Simulation summary

ordered Rb$_{0.375}$K$_{0.625}$H in R$\bar{3}$m
functional: r2SCAN meta-GGA
shortest K–H bond length: 2.85 Å
shortest Rb–H bond length: 2.95 Å

AuTa$_2$S$_6$ in C2/m
functional: r2SCAN+rVV10
intensity reflection coefficient at 450 nm: 36 %
intensity reflection coefficient at 550 nm: 33 %
intensity reflection coefficient at 633 nm: 28 %
intensity reflection coefficient at 650 nm: 27 %

Ca$_2$HfRh$_5$Si$_2$ in P4/mbm
functional: r2SCAN meta-GGA
volume per atom: 16.6 Å3/atom

ScMg$_3$Zn$_8$ in P3m1
functional: r2SCAN meta-GGA
11 component of the elastic stiffness tensor in Voigt notation: 146 GPa
12 component of the elastic stiffness tensor in Voigt notation: 54.0 GPa
13 component of the elastic stiffness tensor in Voigt notation: 39.0 GPa
33 component of the elastic stiffness tensor in Voigt notation: 161 GPa
44 component of the elastic stiffness tensor in Voigt notation: 44.2 GPa
14 component of the elastic stiffness tensor in Voigt notation: -4.4 GPa

Na$_2$SrThS$_4$ in P2/m
functional: r2SCAN+rVV10
splitting of the top two valence bands: 0.03 eV

SrY2AgAu2In3 in Amm2
functional: r2SCAN meta-GGA
Ag-site V$_{zz}$: 4.95 ×10²¹ V/m²
(V$_{xx}$ − V$_{yy}$)/V$_{zz}$ at the Ag site: 0.29

Ca$_2$PtCu$_3$Sn$_4$ in P$\bar{4}$m2
functional: r2SCAN meta-GGA
absorption cross section per unit volume of a small sphere in water from 400 to 700 nm: 24 μm²/μm³
absorption cross section per unit volume of a small sphere in water from 700 to 1350 nm: 4.7 μm²/μm³

MnRhIr$_2$ in I$\bar{4}$m2
functional: r2SCAN meta-GGA
shortest Mn–Ir bond length: 2.69 Å
shortest Rh–Ir bond length: 2.69 Å

AgAu$_5$Sb in P4/mmm
functional: r2SCAN meta-GGA
11 component of the elastic stiffness tensor in Voigt notation: 127 GPa
12 component of the elastic stiffness tensor in Voigt notation: 100 GPa
13 component of the elastic stiffness tensor in Voigt notation: 106 GPa
33 component of the elastic stiffness tensor in Voigt notation: 131 GPa
44 component of the elastic stiffness tensor in Voigt notation: 24.8 GPa
66 component of the elastic stiffness tensor in Voigt notation: 24.1 GPa

Y$_6$RuIr$_5$ in Immm
functional: r2SCAN meta-GGA
absorption cross section per unit volume of a small sphere in water from 400 to 700 nm: 25 μm²/μm³
absorption cross section per unit volume of a small sphere in water from 700 to 1350 nm: 4.4 μm²/μm³

gold monofluoride in Pnma
functional: r2SCAN+rVV10
absorption cross section per unit volume of a small sphere in water from 400 to 700 nm: 10 μm²/μm³
absorption cross section per unit volume of a small sphere in water from 700 to 1350 nm: 2.2 μm²/μm³

Sc$_4$SbAsTe$_2$ in P2/m
functional: r2SCAN meta-GGA
interband imaginary permittivity ε″ at 0.5 eV: 6.0
interband imaginary permittivity ε″ at 0.75 eV: 7.2
interband imaginary permittivity ε″ at 1 eV: 8.0
interband imaginary permittivity ε″ at 1.25 eV: 7.8
interband imaginary permittivity ε″ at 1.5 eV: 8.6
interband imaginary permittivity ε″ at 2 eV: 8.4